Relaxed structures from a DFT study of one Kr atom in amorphous ZrSiO4

They can include metastable forms, forms that only their symmetry keeps from distorting, and reference structures, such as a clean host or a free molecule. Many lattices were held, and may come from another functional. Learned potentials proposed many of the starting structures, and made any amorphous part.

A cell of the film with one added Kr (1 Kr, 72 O, 18 Si and 18 Zr atoms), relaxed in r2SCAN+rVV10:
109
Lattice="10.8465 -0.001 -0.0939 0.0028 11.5066 -0.1715 -0.0939 -0.1767 11.2405" pbc="T T T"
Zr 10.588 0.532 0.003
Si 5.455 2.228 0.161
O 9.038 3.329 0.177
Si 2.307 7.491 0.349
O 9.195 8.377 0.345
O 6.564 1.101 0.474
O 6.279 6.503 0.495
O 3.626 6.682 0.767
O 7.731 10.369 0.944
O 9.033 5.75 0.964
O 9.121 0.999 1.288
Si 5.086 7.07 1.395
Si 7.624 0.446 1.507
Zr 2.886 1.198 1.47
O 5.136 8.682 1.522
O 4.848 2.795 1.558
O 1.96 2.942 1.566
Si 8.9 4.188 1.561
O 1.346 7.971 1.554
Si 8.71 9.282 1.637
Zr 0.133 6.162 1.816
O 3.539 10.844 1.84
O 0.756 0.677 1.963
O 7.469 3.921 2.203
O 10.359 4.182 2.324
O 10.023 10.097 2.275
Si 4.288 9.607 2.571
O 5.099 6.269 2.83
O 8.017 8.391 2.752
Zr 5.574 4.088 3.026
O 10.402 7.422 3.044
Si -0.018 11.419 2.991
O 7.228 0.571 3.056
O 1.626 5.664 3.07
O 3.271 8.485 3.285
Zr 1.643 3.6 3.377
Zr 1.117 8.738 3.546
O 5.253 10.204 3.704
O 3.599 4.391 3.776
O 1.189 10.692 3.753
O 2.841 1.869 3.882
O 9.939 0.855 4.027
O 5.396 2.17 4.111
Zr 3.376 6.426 4.184
O 8.6 5.697 4.271
Zr 8.896 7.651 4.444
Zr 6.132 0.234 4.681
O 8.57 3.058 4.779
O 6.331 4.509 4.773
Si 4.005 2.15 4.99
O 10.485 9.025 5.031
Si 7.892 4.52 5.119
O 1.692 7.448 5.068
Si 9.09 1.594 5.165
O 0.754 3.125 5.15
O 7.561 8.764 5.358
O 7.894 0.668 5.803
Kr 2.925 10.13 5.785
O 4.465 0.873 5.924
O 3.973 6.519 6.026
O 3.898 3.338 6.094
O 5.943 10.536 6.376
O 9.857 6.92 6.453
O 9.952 1.686 6.588
Si 0.388 2.818 6.684
O 8.021 4.864 6.69
Zr 0.544 8.158 6.663
Si 6.982 9.333 6.702
O 10.628 4.136 7.266
O 6.253 8.165 7.537
O 1.488 2.128 7.607
Si 4.46 3.452 7.61
O 8.154 9.996 7.67
O 6.091 3.506 7.779
Zr 9.38 5.563 7.846
Zr 4.707 0.074 7.947
Zr 3.436 6.641 7.932
O 2.277 8.402 7.874
Zr 8.296 0.607 8.028
O -0.043 9.434 8.204
O 3.868 4.745 8.309
O 4.052 2.073 8.388
O 6.499 0.876 8.484
O 1.419 6.022 8.527
O 2.723 11.337 8.465
O 8.404 2.773 8.95
O 5.033 9.991 8.988
Si 6.93 3.635 9.143
Si 5.715 8.534 9.054
O 9.243 7.206 9.174
O 4.684 7.331 9.327
Zr 1.715 9.807 9.317
Zr 2.247 1.811 9.437
O 7.612 5.103 9.395
Zr 9.204 9.251 9.486
O 9.001 -0.1 9.767
O 10.358 4.604 9.75
Si 1.151 5.042 9.772
O 10.751 1.956 9.879
Si 9.665 3.126 10.002
O 2.009 3.74 10.018
O 7.069 8.479 9.973
O 6.054 3.157 10.416
O 2.478 8.491 10.575
O 0.006 9.934 10.649
Zr 7.854 6.675 10.77
O 1.708 0.396 10.929
O 3.958 1.385 10.876
O 1.18 6.052 11.117

A cell of the film with one added Kr (1 Kr, 72 O, 18 Si and 18 Zr atoms), relaxed in r2SCAN+rVV10:
109
Lattice="10.8465 -0.001 -0.0939 0.0028 11.5066 -0.1715 -0.0939 -0.1767 11.2405" pbc="T T T"
O 1.281 6.147 -0.059
Zr 10.665 0.454 0.042
Si 5.45 2.4 0.279
O 8.932 3.419 0.292
Si 2.373 7.383 0.334
O 9.109 8.602 0.27
O 6.312 6.592 0.532
O 6.647 1.363 0.615
O 3.672 6.539 0.768
O 9.047 5.86 1.003
O 7.64 10.512 1.153
O 9.205 1.038 1.275
Si 5.081 7.013 1.453
Si 7.692 0.615 1.606
Zr 2.86 1.244 1.583
Si 8.841 4.319 1.645
O 1.49 7.977 1.553
O 4.974 8.609 1.609
O 4.822 2.896 1.69
O 1.874 2.954 1.656
Si 8.671 9.376 1.658
Zr 0.181 6.155 1.836
O 0.794 0.589 2.035
O 3.442 10.854 2.045
O 7.416 4.076 2.31
O 10.016 10.122 2.35
O 10.304 4.272 2.413
O 8.029 8.3 2.637
Si 4.265 9.617 2.681
O 5.108 6.232 2.899
O 10.446 7.453 3.031
O 1.643 5.674 3.109
Si 0.024 11.408 3.113
O 7.377 0.801 3.17
Zr 5.543 4.078 3.198
Zr 1.618 3.625 3.47
O 3.309 8.546 3.518
Zr 1.178 8.759 3.579
O 5.439 10.192 3.596
O 2.762 1.829 3.862
O 3.566 4.39 3.887
O 1.211 10.69 3.933
O 9.983 0.873 4.118
O 5.307 2.041 4.173
Zr 3.373 6.424 4.247
O 8.44 5.765 4.37
Zr 8.911 7.682 4.37
Zr 6.197 0.213 4.668
O 8.674 3.122 4.783
Si 3.902 1.925 5.013
O 6.316 4.353 4.961
O 10.539 8.98 5.023
O 1.709 7.42 5.076
O 7.853 9.201 5.091
Si 9.103 1.642 5.225
Si 7.889 4.503 5.216
O 0.804 3.136 5.258
O 4.236 0.542 5.834
O 7.867 0.797 5.89
O 3.892 3.107 6.114
O 3.974 6.413 6.081
O 6.05 10.509 6.268
O 9.798 6.894 6.458
Si 7.226 9.425 6.516
Zr 0.532 8.078 6.636
O 9.95 1.725 6.661
Si 0.413 2.807 6.785
O 8.072 4.763 6.792
O 6.726 8.032 7.184
O 10.697 4.143 7.369
Si 4.428 3.326 7.623
O 8.296 10.079 7.59
O 1.483 2.06 7.699
O 2.328 8.361 7.685
Zr 4.68 -0.111 7.803
O 6.04 3.514 7.863
Zr 9.413 5.561 7.909
Zr 3.389 6.524 7.949
Zr 8.277 0.656 8.117
O 0.023 9.389 8.142
O 3.673 4.579 8.238
O 4.932 9.51 8.32
O 4.095 1.921 8.392
O 6.439 0.681 8.493
O 2.769 11.23 8.487
O 1.352 6.021 8.61
Si 5.912 8.264 8.603
O 5.026 6.976 8.966
O 8.316 2.776 9.08
Si 6.888 3.73 9.212
Zr 1.798 9.649 9.214
O 9.361 7.185 9.253
O 7.619 5.176 9.423
Zr 9.28 9.254 9.4
Zr 2.328 1.779 9.496
O 7.106 8.462 9.715
O 9.002 11.343 9.662
O 10.31 4.565 9.835
Si 1.096 4.983 9.817
O 10.655 1.929 10.004
Si 9.587 3.108 10.141
O 1.957 3.683 10.061
O 2.574 8.195 10.374
O 5.993 3.324 10.497
O 0.151 9.886 10.559
Zr 7.866 6.77 10.785
Kr 4.986 10.398 10.869
O 1.765 0.462 11.015
O 3.95 1.577 10.992

A cell of the film with one added Kr (1 Kr, 72 O, 18 Si and 18 Zr atoms), relaxed in r2SCAN+rVV10:
109
Lattice="10.8465 -0.001 -0.0939 0.0028 11.5066 -0.1715 -0.0939 -0.1767 11.2405" pbc="T T T"
Zr 10.625 0.574 0.034
Si 5.488 2.189 0.13
O 8.944 3.42 0.155
Si 2.244 7.478 0.256
O 6.256 6.471 0.355
O 9.276 8.385 0.369
O 6.643 1.11 0.451
O 3.578 6.634 0.515
O 7.935 10.452 0.908
O 8.98 5.803 1.011
Si 5.01 6.951 1.226
O 9.19 1.148 1.323
Si 7.72 0.515 1.51
Zr 2.934 1.189 1.453
O 1.978 2.928 1.501
O 1.394 7.989 1.524
O 5.085 8.555 1.471
O 4.848 2.667 1.557
Si 8.845 4.226 1.567
Si 8.839 9.33 1.648
O 3.506 10.764 1.732
Zr 0.09 6.203 1.82
O 0.826 0.672 2.004
O 7.418 3.924 2.205
O 10.328 4.203 2.294
O 10.169 10.117 2.325
Si 4.284 9.559 2.486
O 4.929 6.034 2.578
O 8.072 8.487 2.753
Zr 5.508 3.994 3.025
O 1.599 5.643 3.035
O 7.286 0.582 3.054
O 10.445 7.484 3.063
Si 0.101 -0.051 3.26
Zr 1.613 3.564 3.318
O 3.293 8.488 3.295
Zr 1.191 8.823 3.517
O 5.296 10.216 3.541
O 2.81 1.814 3.793
O 3.534 4.325 3.788
O 1.316 10.761 3.89
O 9.984 0.868 4.072
O 5.349 2.059 4.148
Zr 3.287 6.36 4.149
O 8.568 5.777 4.246
Zr 8.958 7.739 4.439
Zr 6.15 0.175 4.649
O 8.627 3.115 4.727
O 6.332 4.467 4.727
Kr 5.855 7.499 4.769
Si 3.923 1.985 4.974
O 1.709 7.507 4.996
O 10.584 9.094 5.011
O 0.79 3.133 5.135
Si 7.899 4.554 5.066
Si 9.093 1.642 5.168
O 7.952 9.212 5.348
O 4.265 0.624 5.833
O 7.874 0.767 5.819
O 3.898 3.19 6.067
O 3.662 6.252 6.064
O 5.974 10.513 6.329
O 9.838 6.993 6.418
O 9.943 1.774 6.599
O 8.002 4.905 6.642
Zr 0.583 8.194 6.617
Si 0.388 2.894 6.673
Si 7.184 9.492 6.691
O 10.638 4.246 7.201
O 6.578 8.225 7.489
O 1.461 2.213 7.636
Si 4.434 3.429 7.575
O 2.355 8.515 7.676
O 8.237 10.166 7.745
O 6.059 3.556 7.773
Zr 9.345 5.63 7.809
Zr 4.68 0.039 7.867
Zr 3.353 6.608 7.956
Zr 8.309 0.737 8.069
O -0.027 9.419 8.2
O 3.786 4.691 8.286
O 6.472 0.884 8.413
O 4.06 2.043 8.359
O 2.703 11.355 8.356
O 1.365 6.097 8.566
O 8.368 2.828 8.945
Si 5.831 8.53 8.938
O 5.058 9.942 8.865
Si 6.89 3.701 9.14
O 4.826 7.294 9.111
O 9.232 7.257 9.161
Zr 1.719 9.837 9.229
Zr 2.27 1.852 9.423
O 7.59 5.162 9.364
Zr 9.23 9.322 9.513
O 10.296 4.633 9.702
O 9.031 -0.015 9.816
Si 1.08 5.061 9.768
O 10.723 2.015 9.926
Si 9.618 3.165 10.015
O 1.962 3.776 10.014
O 7.093 8.54 9.993
O 6.037 3.176 10.414
O 2.413 8.392 10.388
O 0.043 9.976 10.639
O 4.001 1.345 10.829
Zr 7.874 6.724 10.755
O 1.728 0.427 10.888
O 1.062 6.057 11.119

A cell of the film with one added Kr (1 Kr, 72 O, 18 Si and 18 Zr atoms), relaxed in r2SCAN+rVV10:
109
Lattice="10.8453 0.2097 0.1719 0.2125 11.2093 -0.0007 0.1742 0.0019 11.5786" pbc="T T T"
O 3.544 1.066 0.232
Zr 4.099 7.769 0.296
O 9.611 1.207 0.487
O 3.315 9.561 0.495
Zr 7.241 10.275 0.767
O 1.157 0.084 0.906
Zr 10.278 5.391 0.851
O 10.155 7.431 0.965
O 6.064 8.712 0.958
Si 2.983 11.078 0.972
O 6.821 1.079 1.148
Si 10.492 0.434 1.594
O 9.931 10.176 1.573
O 1.114 5.185 1.691
O 8.055 5.559 1.849
O 4.924 2.452 2.019
Zr 6.627 7.109 1.985
Si 9.94 8.598 2.023
O 4.591 6.864 2.137
O 8.363 8.51 2.517
O 3.439 11.05 2.536
O 9.961 4.25 2.683
O 6.674 10.483 2.915
O 10.341 1.113 3.036
Si 8.406 4.474 3.031
Zr 6.386 1.295 3.093
O 7.462 3.154 3.185
O 11.019 8.5 3.244
O 2.697 3.264 3.3
Si 4.293 3.272 3.26
Zr 1.098 4.424 3.505
O 5.011 4.7 3.601
O 3.677 8.596 3.831
Si 3.273 10.129 3.849
O 6.354 7.6 4.088
Zr 4.287 6.711 4.243
Zr 7.977 9.801 4.343
O 1.692 10.162 4.315
O 2.431 5.784 4.388
Si 0.438 9.163 4.428
O 7.838 0.677 4.453
O 5.13 2.404 4.472
O 8.162 5.116 4.534
O 10.783 3.161 4.846
O 9.987 10.343 4.816
O 4.184 11.023 4.869
Zr 9.728 1.343 4.967
Zr 6.49 3.869 5.175
O 10.681 5.97 5.235
O 8.886 8.044 5.369
O 0.56 8.072 5.654
O 8.343 2.873 5.823
O 5.777 5.618 5.776
O 2.447 1.833 5.924
Zr 7.028 7.175 6.032
Zr 9.741 4.285 6.144
O 7.106 9.787 6.127
Si 3.436 0.556 6.184
Si 10.021 7.206 6.193
O 3.637 7.149 6.253
Zr 1.821 6.284 6.36
O 1.313 4.224 6.506
O 10.408 1.107 6.9
O 8.685 6.159 6.912
O 4.678 1.116 7.04
O 2.845 10.628 6.987
Si 2.117 2.946 7.079
O 6.17 3.29 7.181
O 7.609 0.804 7.626
O 6.021 7.682 7.558
Si 7.442 10.439 7.605
O 3.555 3.39 7.718
O 10.79 6.881 7.685
Si 4.896 2.494 7.855
O 9.309 3.887 8.086
Si 0.15 1.045 8.224
O 1.244 2.248 8.236
O 8.741 9.647 8.191
O 2.431 6.106 8.278
Zr 4.281 7.216 8.362
Zr 7.719 2.549 8.517
Si 2.517 10.245 8.521
O 6.11 10.243 8.461
O 2.523 8.631 8.616
O 1.102 10.957 8.861
Zr 9.124 5.753 9.084
O 5.545 2.164 9.286
O 9.816 1.71 9.449
O 4.953 5.71 9.434
O 3.739 10.811 9.438
Zr 1.25 7.156 9.616
O 8.428 7.497 9.589
Si 9.145 8.957 9.625
O 7.409 4.813 9.673
O 10.731 8.801 9.809
Si 5.19 10.134 9.76
O 4.937 8.527 9.987
O 10.717 5.92 10.345
O 7.734 2.178 10.545
Si 6.038 5.196 10.529
Kr 2.33 3.635 10.793
O 8.554 9.819 10.849
Si 9.32 2.252 10.958
O 2.65 7.047 11.008
O 5.975 10.904 10.961
O 5.542 3.896 11.34
O 9.745 3.741 11.365
Zr 5.514 1.932 11.472
O 6.184 6.403 11.616

A cell of the film with one added Kr (1 Kr, 72 O, 18 Si and 18 Zr atoms), relaxed in r2SCAN+rVV10:
109
Lattice="10.8453 0.2097 0.1719 0.2125 11.2093 -0.0007 0.1742 0.0019 11.5786" pbc="T T T"
O 3.529 1.151 0.189
Zr 4.049 7.827 0.198
O 3.227 9.649 0.203
O 9.431 1.038 0.643
O 1.161 0.321 0.752
Zr 10.37 5.243 0.833
Zr 7.102 10.25 0.791
Si 2.945 11.118 0.832
O 5.839 8.77 0.953
O 6.737 1.049 1.15
O 10.147 7.223 1.29
O 10.385 9.939 1.308
O 1.239 4.759 1.517
Si 10.554 0.301 1.555
O 7.86 5.523 1.749
Zr 6.534 7.113 1.914
O 4.943 2.462 2.032
Si 9.808 8.604 1.981
O 4.546 6.857 2.112
Kr 1.833 7.724 2.111
O 8.18 8.698 2.159
O 3.336 10.88 2.395
O 9.901 4.508 2.793
Si 8.303 4.606 3.019
O 6.693 10.513 3.018
O 10.4 0.79 3.081
Zr 6.439 1.326 3.098
O 7.518 3.18 3.196
Si 4.323 3.259 3.288
O 2.739 3.154 3.409
Zr 1.136 4.318 3.464
O 5.009 4.703 3.586
O 10.232 8.879 3.567
Si 3.27 10.126 3.814
O 6.372 7.52 4.033
O 3.877 8.67 3.966
Zr 4.311 6.697 4.242
O 1.673 10.009 4.258
O 7.979 0.716 4.37
O 7.915 5.303 4.447
O 2.414 5.709 4.366
Zr 8.125 9.851 4.366
O 5.204 2.414 4.488
Si 0.32 9.254 4.646
O 4.069 11.238 4.705
O 10.91 3.119 4.753
Zr 9.802 1.381 4.961
Zr 6.535 3.883 5.181
O 10.675 5.848 5.333
O 10.08 10.518 5.407
O 8.853 8.03 5.538
O 0.543 7.967 5.635
O 8.461 2.981 5.749
O 5.653 5.559 5.819
Zr 7.033 7.028 5.939
O 7.214 9.982 6.077
Si 3.475 0.569 6.161
O 2.396 1.789 6.153
O 3.576 7.146 6.195
Si 9.98 7.091 6.247
Zr 1.812 6.241 6.326
Zr 9.988 4.101 6.35
O 1.328 4.152 6.647
O 8.692 5.997 6.916
O 3.019 10.488 6.859
O 4.749 1.138 6.97
O 10.464 1.692 6.99
O 6.272 3.289 7.204
Si 2.183 2.938 7.294
O 5.99 7.753 7.361
Si 7.508 10.511 7.602
O 7.717 0.868 7.652
O 10.763 6.851 7.738
Si 4.989 2.483 7.841
O 3.657 3.398 7.787
O 2.444 6.085 8.222
Si 0.208 1.201 8.31
O 9.346 3.86 8.266
Zr 4.294 7.231 8.262
O 8.767 9.713 8.253
Si 2.536 10.223 8.382
O 6.146 10.301 8.412
O 2.478 8.619 8.545
O 1.368 2.328 8.554
Zr 7.753 2.565 8.626
O 1.108 10.967 8.569
Zr 9.08 5.79 9.105
O 5.616 2.126 9.276
O 5.023 5.714 9.26
O 3.725 10.844 9.31
Zr 1.229 7.136 9.531
O 9.874 1.616 9.597
O 8.383 7.539 9.578
Si 9.122 8.991 9.676
Si 5.174 10.172 9.676
O 7.418 4.814 9.755
O 4.927 8.552 9.87
O 10.705 8.783 9.881
O 10.685 5.906 10.372
Si 5.974 5.219 10.476
O 7.748 2.188 10.637
O 2.686 6.979 10.85
O 8.508 9.798 10.931
O 5.918 10.928 10.907
Si 9.321 2.126 11.083
O 5.417 3.933 11.268
Zr 5.487 1.965 11.468
O 9.872 3.556 11.526
O 6.056 6.47 11.522

A cell of the film with one added Kr (1 Kr, 72 O, 18 Si and 18 Zr atoms), relaxed in r2SCAN+rVV10:
109
Lattice="10.8453 0.2097 0.1719 0.2125 11.2093 -0.0007 0.1742 0.0019 11.5786" pbc="T T T"
O 3.664 1.136 0.224
Zr 3.885 7.871 0.235
O 3.2 9.714 0.457
O 9.48 0.885 0.631
O 1.209 0.629 0.727
Zr 10.382 5.344 0.831
Si 2.933 11.258 0.921
Zr 7.129 10.047 0.973
O 5.961 8.49 1.129
O 6.795 0.921 1.187
O 10.285 7.396 1.245
O 1.25 4.874 1.486
Si 10.677 0.493 1.669
O 7.885 5.481 1.669
O 10.857 10.097 1.844
O 5.085 2.572 1.935
Zr 6.162 6.611 1.904
O 4.065 6.947 2.027
Si 10.177 8.669 2.204
O 8.602 9.089 2.475
O 3.104 11.152 2.529
O 9.938 4.58 2.802
Si 8.344 4.621 2.986
O 10.47 1.219 3.078
Zr 6.418 1.361 3.082
Si 4.451 3.505 3.098
O 5.146 4.993 3.139
O 6.565 10.53 3.1
O 7.594 3.189 3.2
O 2.874 3.389 3.268
Zr 1.142 4.384 3.412
O 10.974 8.396 3.614
O 3.681 8.781 3.807
O 6.163 7.501 3.911
Si 3.181 10.281 3.868
Zr 4.113 6.886 4.149
O 7.87 5.388 4.35
O 2.343 5.818 4.323
O 7.95 0.83 4.385
O 5.23 2.704 4.388
Zr 8.036 9.955 4.408
O 0.166 2.976 4.631
O 1.697 10.153 4.587
Si 0.408 9.181 4.7
O 4.191 11.272 4.696
Zr 9.824 1.494 4.946
O 10.041 10.474 5.074
Zr 6.693 3.885 5.226
O 10.655 5.863 5.227
O 8.818 8.032 5.353
O 8.597 3.131 5.749
O 5.626 5.492 5.721
Zr 6.939 7.031 5.777
O 0.428 8.032 5.916
O 7.134 10.068 6.135
Si 3.672 0.567 6.181
O 2.512 1.708 6.247
Si 9.906 7.064 6.159
O 3.512 7.225 6.15
Zr 1.785 6.241 6.295
Zr 10.179 4.173 6.459
O 1.54 4.142 6.562
O 4.976 1.243 6.835
O 8.578 6.128 6.87
O 3.387 10.439 6.926
O 10.465 1.826 7.001
O 5.924 7.8 7.217
Si 2.33 2.938 7.301
O 6.421 3.362 7.274
O 10.763 6.399 7.582
O 7.752 0.893 7.718
Si 7.352 10.599 7.657
Si 5.15 2.5 7.844
O 3.789 3.368 7.84
O 2.442 6.104 8.229
Zr 4.301 7.286 8.2
O 1.207 11.053 8.244
Si 0.281 1.293 8.278
O 9.378 3.974 8.32
Si 2.602 10.222 8.322
O 8.443 9.675 8.413
O 5.946 10.422 8.411
O 1.421 2.428 8.545
O 2.412 8.619 8.461
Zr 7.873 2.618 8.706
O 5.024 5.726 9.135
Zr 9.04 5.955 9.072
O 5.733 2.025 9.261
O 10.071 7.989 9.351
Zr 1.173 7.033 9.478
O 3.616 10.819 9.461
O 10.003 1.643 9.638
O 7.723 7.373 9.638
O 7.412 4.765 9.74
Si 8.647 8.71 9.689
Si 5.108 10.17 9.751
O 4.836 8.548 9.887
Si 5.916 5.151 10.359
O 10.694 5.77 10.367
Kr 0.688 9.651 10.605
O 7.858 2.175 10.703
O 2.485 7.061 10.931
O 5.965 10.767 10.99
O 5.371 3.827 11.098
O 8.542 9.477 11.103
Si 9.431 2.097 11.163
Zr 5.62 1.896 11.437
O 5.775 6.293 11.537
O 9.981 3.482 11.709

A cell of the film with one added Kr (1 Kr, 72 O, 18 Si and 18 Zr atoms), relaxed in r2SCAN+rVV10:
109
Lattice="10.8453 0.2097 0.1719 0.2125 11.2093 -0.0007 0.1742 0.0019 11.5786" pbc="T T T"
O 3.681 1.08 0.198
Zr 3.898 7.836 0.283
O 3.178 9.658 0.433
O 9.509 0.941 0.532
O 1.247 0.577 0.724
Zr 10.249 5.337 0.847
Si 2.961 11.203 0.903
Zr 7.111 10.03 0.974
O 6.808 0.886 1.232
O 10.046 7.33 1.164
O 5.975 8.434 1.167
O 10.845 9.955 1.339
Si 10.665 0.363 1.508
O 1.107 5.103 1.621
O 7.877 5.388 1.725
Zr 6.169 6.573 1.929
O 5.034 2.475 1.953
Si 10.139 8.675 2.014
O 4.113 6.835 2.067
O 8.619 9.169 2.43
O 3.266 11.088 2.501
O 9.901 4.383 2.768
O 10.402 0.914 3.002
Si 8.317 4.475 3.012
Zr 6.323 1.242 3.123
Si 4.4 3.427 3.091
O 6.471 10.432 3.114
O 7.505 3.081 3.228
O 2.808 3.379 3.163
O 5.166 4.88 3.205
Zr 1.109 4.382 3.439
O 11 8.441 3.393
O 3.67 8.675 3.82
Si 3.212 10.195 3.835
O 6.219 7.431 3.954
Zr 4.134 6.784 4.217
O 7.879 0.704 4.395
O 5.113 2.599 4.407
O 7.943 5.222 4.428
O 2.373 5.723 4.417
Zr 7.98 9.845 4.385
O 1.676 10.144 4.431
Si 0.416 9.141 4.539
O 10.903 3.103 4.781
O 4.167 11.13 4.781
Zr 9.791 1.325 4.895
O 9.997 10.348 4.984
Zr 6.585 3.794 5.205
O 10.665 5.871 5.292
O 8.817 7.963 5.345
O 5.598 5.455 5.705
O 0.491 8.01 5.743
O 8.469 2.923 5.778
Zr 6.968 6.946 5.834
O 2.462 1.803 6.013
Si 3.496 0.551 6.179
Si 9.935 7.111 6.191
O 3.523 7.191 6.204
O 7.184 9.884 6.183
Zr 9.964 4.141 6.285
Zr 1.756 6.245 6.371
O 1.32 4.144 6.62
O 10.419 1.325 6.91
O 8.632 6.013 6.854
O 4.785 1.125 6.954
O 2.995 10.557 6.969
Si 2.18 2.894 7.194
O 6.275 3.273 7.231
O 5.98 7.614 7.337
O 7.642 0.825 7.683
O 10.69 6.788 7.712
Si 7.446 10.463 7.678
O 3.633 3.329 7.783
Si 4.993 2.453 7.857
Si 0.167 1.052 8.243
O 9.352 3.849 8.196
O 2.41 6.079 8.254
Zr 4.279 7.198 8.263
O 1.319 2.195 8.361
O 8.707 9.732 8.394
Si 2.529 10.194 8.476
O 6.069 10.229 8.463
Zr 7.779 2.525 8.621
O 2.482 8.582 8.583
O 1.082 10.879 8.711
Zr 9.035 5.784 9.05
O 4.941 5.609 9.213
O 5.631 2.05 9.276
O 3.708 10.768 9.447
O 9.849 1.632 9.52
Zr 1.178 7.112 9.579
O 8.318 7.502 9.604
O 7.375 4.776 9.698
Si 9.077 8.939 9.773
Si 5.161 10.076 9.768
O 4.874 8.459 9.943
O 10.67 8.74 9.871
O 10.602 5.889 10.349
Si 5.906 5.102 10.406
O 7.776 2.134 10.647
Kr 2.372 3.675 10.789
O 2.498 7.034 11.024
O 5.962 10.725 11.015
Si 9.366 2.104 11.062
O 8.55 9.658 11.114
O 5.473 3.799 11.23
Zr 5.64 1.843 11.459
O 9.87 3.54 11.54
O 5.848 6.291 11.529

A cell of the film (72 O, 18 Si and 18 Zr atoms), relaxed in r2SCAN+rVV10:
108
Lattice="10.8453 0.2097 0.1719 0.2125 11.2093 -0.0007 0.1742 0.0019 11.5786" pbc="T T T"
O 3.464 1.128 0.204
Zr 4.088 7.783 0.263
O 3.314 9.593 0.431
O 9.506 1.077 0.495
Zr 7.218 10.311 0.732
O 1.112 0.061 0.848
Zr 10.416 5.305 0.804
O 6.07 8.731 0.936
Si 2.942 11.095 0.927
O 6.775 1.111 1.115
O 10.227 7.331 1.062
O 1.268 4.872 1.54
Si 10.463 0.367 1.588
O 9.943 10.091 1.614
O 7.89 5.527 1.824
O 4.925 2.468 2.027
Zr 6.594 7.117 1.981
O 4.546 6.893 2.121
Si 9.946 8.517 2.084
O 3.384 11.051 2.494
O 8.374 8.427 2.577
O 9.949 4.487 2.738
O 6.751 10.511 2.885
O 10.342 1.093 3.013
Si 8.365 4.566 3.042
Zr 6.443 1.338 3.07
O 7.53 3.168 3.204
Si 4.307 3.264 3.289
O 11.024 8.467 3.312
O 2.718 3.196 3.397
Zr 1.132 4.376 3.468
O 4.997 4.707 3.613
O 3.665 8.625 3.825
Si 3.254 10.157 3.827
O 6.303 7.566 4.083
Zr 4.254 6.726 4.218
O 1.684 10.177 4.328
O 7.874 0.708 4.45
O 2.389 5.773 4.354
Zr 8.011 9.825 4.352
O 5.182 2.4 4.474
O 8.09 5.192 4.545
Si 0.445 9.165 4.47
O 10.799 3.182 4.797
O 4.165 11.082 4.82
O 10.005 10.359 4.857
Zr 9.752 1.365 4.953
Zr 6.508 3.867 5.198
O 10.68 5.978 5.287
O 8.875 8.053 5.404
O 0.556 8.084 5.706
O 8.38 2.913 5.825
O 5.737 5.581 5.826
O 2.424 1.822 5.999
Zr 7.021 7.113 5.987
O 7.12 9.87 6.107
Si 3.446 0.558 6.177
Zr 9.802 4.276 6.19
O 3.598 7.15 6.213
Si 10.007 7.214 6.229
Zr 1.797 6.268 6.353
O 1.288 4.196 6.556
O 10.442 1.221 6.903
O 8.683 6.142 6.931
O 4.693 1.121 7.024
O 2.896 10.579 6.951
Si 2.123 2.942 7.155
O 6.193 3.283 7.202
O 6.003 7.738 7.465
O 7.652 0.822 7.643
Si 7.468 10.461 7.6
O 10.777 6.888 7.72
O 3.573 3.389 7.754
Si 4.913 2.487 7.863
O 9.326 3.891 8.129
Si 0.167 1.072 8.241
O 8.765 9.647 8.171
O 1.272 2.267 8.346
O 2.435 6.103 8.258
Zr 4.289 7.229 8.303
Zr 7.735 2.557 8.547
Si 2.525 10.232 8.484
O 6.146 10.263 8.471
O 2.519 8.62 8.603
O 1.103 10.939 8.793
Zr 9.107 5.78 9.085
O 5.561 2.138 9.289
O 4.985 5.725 9.345
O 3.737 10.819 9.401
O 9.821 1.672 9.474
Zr 1.253 7.151 9.598
O 8.419 7.523 9.605
Si 9.149 8.979 9.621
O 7.417 4.831 9.721
Si 5.185 10.144 9.738
O 10.729 8.793 9.841
O 4.932 8.533 9.944
O 10.734 5.879 10.323
Si 6 5.214 10.505
O 7.747 2.225 10.567
O 8.548 9.867 10.82
Si 9.328 2.191 10.987
O 2.635 7.027 11.008
O 5.926 10.926 10.96
O 5.442 3.917 11.285
Zr 5.446 1.958 11.468
O 9.871 3.622 11.454
O 6.1 6.428 11.587
